First-principles data

| compound | space group | system | theory | remark | ZPE-uncorrected E_bind(P_i–vacancy) with attraction taken as positive [eV] | zero-point-corrected vacancy binding energy E_bind of interstitial P (ZPE from r2SCAN, positive when binding is favorable) [eV] |
|---|---|---|---|---|---|---|
| Ni3Al | Pm-3m | P trapped at a vacancy of Ni, P next to 8 Ni and 4 Al | RPBE on rescaled r²SCAN geometries | not checked against measurements; run without spin, though r2SCAN would give the crystal moments | 2.63 | 2.68 |
| cubic tungsten (W) | Pm3̄n | bound vacancy–phosphorus pair, lowest-energy W site, P coordinated by 10 W | RPBE on rescaled r²SCAN geometries | not checked against measurements | 6.28 | 6.32 |